{"formula": "Hf2ZrTiO8", "sg": "P-42m", "case": "substitutional vanadium impurity at the titanium site, site fraction 1/4", "xc": "PBEsol", "calculated gap between filled and empty levels [eV]": 0.000}